{"compound": "Zr4I5Br3", "space_group": "Cm", "method": "HSEsol", "volume [Å³ per atom]": 30.3}